| compound | space group | system | method | magnetic moment per atom [μB/atom] |
|---|---|---|---|---|
| Pt₅Ni₃ | Cmm2, #35 | -1% isotropic strain within the (100) plane | DFT-LDA | 0.4 |